Calculated properties

| Compound | Case | Functional | Remark | Cl 2p3/2 core ionization energy (relative to the vacuum level of the surface with no adsorbate, calibrated using one experimental peak) [eV] |
|---|---|---|---|---|
| hydroxyl-covered (0001) face of alpha-Al2O3 bearing 15.3 bridged OH groups per square nanometre | Cl atom (bonded to Al; accepting 2 H bonds from O; one of 3 alike) of intact adsorbed AlCl3, surface coverage 0.73 nm⁻² | PBEsol ΔSCF on r²SCAN+rVV10 geometries | its lab check passed, but had no case like this | 203.74 |